Q: What does HSE06 give for a V_O–F complex near the Al2O3/Al0.25Ga0.75N(0001) interface (interface 2 between Al0.25Ga0.75N (N face, (000-1)) and amorphous Al2O3, 1.1 Å into the Al2O3) (remark: one site in one model; the defect moves or rebonds away from this site; not checked against measurements)?
A: The E_bind(F) referenced to F interstitial 5.2 Å deep in a-Al2O3, EF = (EV + EC)/2 of Al0.25Ga0.75N, positive for binding is 3.17 eV and the F binding energy, EF at the bottom of the Al0.25Ga0.75N conduction band, reference interstitial F 5.2 Å into amorphous Al2O3, positive when bound is -0.54 eV.